Q: What does r²SCAN ΔSCF on r²SCAN+rVV10 geometries give for a surface Hf atom (bonded to 3 F and 4 O, and to O of the adsorbate; 2.7 Å below the adsorbate-free surface's top heavy atom) beside adsorbed atomic O on monoclinic HfO₂ (1̄11) surface after fluorination (18.3 × 10¹⁴ F atoms/cm²) (at a coverage of 0.76/nm²) (remark: its lab check passed, but had no case like this; the surface is metastable, as it has a lower form; a bond of the surface opens; less sure for a transition metal in a compound)?
A: The Hf 4f7/2 BE shift from the substrate signal is 0.82 eV, the ΔBE_initial(Hf 4f7/2) vs. substrate peak is 0.61 eV and the relaxation contribution to the Hf 4f7/2 chemical shift with respect to the substrate peak is 0.21 eV.

Task: estimate the HSE06 result for the complex formed by a sulfur-on-oxygen substitution and a zirconium-on-silicon substitution (S_O–Zr_Si) in alpha-quartz silicon dioxide (charge +3, spin 1/2, about C1 symmetry, nucleus: O with 2 Si at 1.62 to 1.63 Å, 2.77 Å from the atom with the most spin).
Answer: ¹⁷O HFC principal value A_ii (lowest in magnitude) -13.3 MHz, ¹⁷O principal hyperfine coupling constant (middle by magnitude) -13.4 MHz, largest-magnitude principal value of the ¹⁷O hyperfine tensor -31.5 MHz and core contribution to the ¹⁷O Fermi contact term 4.52 MHz